Q: What does HSE06 give for a pair made of a Sc dopant on a Ga site and a native N interstitial (Sc_Ga–Nᵢ) in gallium(III) nitride (charge +2, spin 1/2, about Cs symmetry, nucleus: Ga with 4 N at 1.94 to 1.96 Å, 3.57 Å from the atom with the most spin) (remark: the isotropic part lacks core polarization)?
A: The ⁶⁹Ga isotropic hyperfine coupling is -6.11 MHz and the b(⁶⁹Ga) (axial hf term, A∥ = a + 2b) is -0.29 MHz.

Task: estimate the HSE06 result for a pair made of a Ti dopant on a Ga site and a Zn dopant on a Ga site (Ti_Ga–Zn_Ga) in monoclinic gallium(III) oxide (charge +1, spin 1/2, on the Ga site with 4 O at a mean 1.84 Å and the Ga site with 6 O at a mean 2.00 Å, about C1 symmetry, nucleus: Ga with 4 O at 1.83 to 1.87 Å, 3.29 Å from the atom with the most spin) (remark: the isotropic part lacks core polarization).
Answer: ⁶⁹Ga isotropic hyperfine coupling -26.6 MHz and b(⁶⁹Ga) (axial hf term, A∥ = a + 2b) 0.48 MHz

Task: estimate the DD-PBE0 on HSE06 geometries result for a pair made of a Ga-on-As antisite and an As-site vacancy (Ga_As–V_As) in gallium(III) arsenide (charge +2, spin 1/2, about Cs symmetry, nucleus: Ga with 3 As at 2.43 to 2.47 Å and 1 Ga at 2.46 Å, 2.46 Å from the atom with the most spin, mean of 2 alike) (remark: probably depends on the cell's size; the isotropic part lacks core polarization).
Answer: ⁶⁹Ga isotropic hyperfine coupling 237 MHz and b(⁶⁹Ga) (axial hf term, A∥ = a + 2b) 37.1 MHz